Hf4S5ClSe2 (P3m1), dopant pair: middle by r2SCAN+D3(BJ) (remark: doubtful: the moment doesn't fit the electron count, so bands are partly filled on this k-mesh) → net μ_spin per cell 0.699 Bohr magnetons, max. atomic spin moment ms 0.044 Bohr magnetons
YSeH (P-6m2), substitutional bismuth impurity at the selenium site, 1 out of 8 by r2SCAN+rVV10 → net μ_spin per cell 0.926 Bohr magnetons, max. atomic spin moment ms 0.303 Bohr magnetons
ZnSnAs2 (P3m1), neutral tin vacancy, 36-atom supercell by DFT-LDA (remark: doubtful) → net μ_spin per cell 0.472 Bohr magnetons, max. atomic spin moment ms 0.331 Bohr magnetons
MnSb2Se4 (P-1), neutral interstitial antimony, 28-atom supercell by HSEsol (remark: not the ground state) → net μ_spin per cell 19 Bohr magnetons, max. atomic spin moment ms 4.437 Bohr magnetons
MoSeTe (P-6m2), substitutional niobium impurity at the molybdenum site (next to 6 Se), 1 out of 8 by HSE06 hybrid DFT (remark: doubtful) → net μ_spin per cell 0.500 Bohr magnetons, max. atomic spin moment ms 0.050 Bohr magnetons
tetragonal PbTiO3 (P4mm), Ag substituting for Pb, 25% Ag by RPBE (remark: doubtful) → net μ_spin per cell 0.469 Bohr magnetons, max. atomic spin moment ms 0.060 Bohr magnetons
ilmenite-type NiTiO3, substitutional iron impurity at the nickel site, doped with 12.5% iron by WC (remark: not the ground state) → net μ_spin per cell 18 Bohr magnetons, max. atomic spin moment ms 3.749 Bohr magnetons
K2Mg2SbAs (C2/c), substitutional selenium impurity at the arsenic site, 1 out of 4 by r2SCAN meta-GGA (remark: doubtful) → net μ_spin per cell 0.444 Bohr magnetons, max. atomic spin moment ms 0.020 Bohr magnetons
calcite-type CdCO3, substitutional boron impurity at the carbon site, doped with 25% boron by SCAN → net μ_spin per cell 1 Bohr magnetons, max. atomic spin moment ms 0.222 Bohr magnetons
ScCl3 (R-3), substitutional tellurium impurity at the chlorine site, +1.5% (0001) epitaxial strain, dopant fraction 1/24 by r2SCAN+rVV10 → net μ_spin per cell 1 Bohr magnetons, max. atomic spin moment ms 0.480 Bohr magnetons
MgZnO2 (R-3m), neutral magnesium vacancy, biaxially strained by +2.4% in the (0001) plane ({111} in cubic notation), cell of 28 atoms by PBE+D3(BJ) → net μ_spin per cell 2 Bohr magnetons, max. atomic spin moment ms 0.202 Bohr magnetons
Hf3S4Se2 (P-3m1), neutral copper interstitial, 36-atom supercell by AM05 (remark: doubtful) → net μ_spin per cell 0.062 Bohr magnetons, max. atomic spin moment ms 0.007 Bohr magnetons
AlBN2 (P-4m2), substitutional zinc impurity at the aluminum site, 1 out of 8 by PBE+D3 (remark: doubtful) → net μ_spin per cell 0.993 Bohr magnetons
AlN, neutral nitrogen vacancy, 48-atom supercell by r2SCAN meta-GGA → net μ_spin per cell 1 Bohr magnetons, max. atomic spin moment ms 0.049 Bohr magnetons
GeCrTe3, substitutional aluminum impurity at the chromium site in a sheet, 1 out of 6 by rSCAN → net μ_spin per cell 15 Bohr magnetons, max. atomic spin moment ms 3.239 Bohr magnetons
monoclinic NaOH (P21/m), neutral interstitial hydrogen, 24-atom supercell by DFT (PBEsol) (remark: doubtful) → net μ_spin per cell 0.375 Bohr magnetons, max. atomic spin moment ms 0.036 Bohr magnetons
zinc-blende SiGe, neutral silicon vacancy, 54-atom supercell by AM05 (remark: doubtful) → net μ_spin per cell 0.028 Bohr magnetons
demicheleite-(Br) (BiSBr), substitutional tellurium impurity at the bromine site, doped with 25% tellurium by DFT-LDA (remark: doubtful: the moment doesn't fit the electron count, so bands are partly filled on this k-mesh) → net μ_spin per cell 0.841 Bohr magnetons, max. atomic spin moment ms 0.361 Bohr magnetons
In2GaSbAs2 (P3m1), neutral In-on-As antisite (site 3 of 4), 48-atom cell by BLYP (remark: doubtful: the moment doesn't fit the electron count, so bands are partly filled on this k-mesh) → net μ_spin per cell 1.063 Bohr magnetons, max. atomic spin moment ms 0.108 Bohr magnetons
MgCoGeO4 (Imma), neutral O vacancy (next to 1 Co, 1 Ge and 2 Mg), 28-atom cell by r2SCAN meta-GGA → net μ_spin per cell 0.000 Bohr magnetons, max. atomic spin moment ms 2.429 Bohr magnetons
NiAs-type MnSe (P63/mmc), Co substituting for Mn, 1 in 18 by DFT (PBE) (remark: doubtful: the moment doesn't fit the electron count, so bands are partly filled on this k-mesh) → net μ_spin per cell 2.54 Bohr magnetons, max. atomic spin moment ms 4.034 Bohr magnetons
β-Ge3N4, neutral nitrogen vacancy (site 2 of 2), 28-atom supercell by mBJ (remark: doubtful) → net μ_spin per cell 0.500 Bohr magnetons, max. atomic spin moment ms 0.100 Bohr magnetons
Ga2AlN3 (P63mc), substitutional lead impurity at the gallium site (site 1 of 2), 1 out of 12 by DFT (PBE) → net μ_spin per cell 0.931 Bohr magnetons, max. atomic spin moment ms 0.175 Bohr magnetons
GaAlNP (P3m1), substitutional lead impurity at the gallium site (next to 4 N), doped with 25% lead by revPBE (remark: doubtful: the moment doesn't fit the electron count, so bands are partly filled on this k-mesh) → net μ_spin per cell 0.531 Bohr magnetons, max. atomic spin moment ms 0.327 Bohr magnetons